First-principles data

When TaVAsP (space group Imm2) is calculated with rSCAN, the DOS within ~0.2 eV of E_F is 0.201 states/eV per atom and the mean carrier speed at the Fermi energy is 2.818 10⁵ m/s.
We ran DFT (PBEsol) on Sn7Se5Te2 (space group R-3m, No. 166) and found that its E_form is -0.40 eV/atom.
When MgAl2SnO6 (space group R3, No. 146) is calculated with TASK, the electron effective mass m* is 0.47 mₑ.
We ran PET-MAD-S 1.6 (machine-learned potential) on ordered Lu2Te0.5S2.5 (space group Pm, No. 6) and found that its shear sound speed (polycrystalline) is 2.057 km/s and its θ_D from elastic constants is 232.5 K.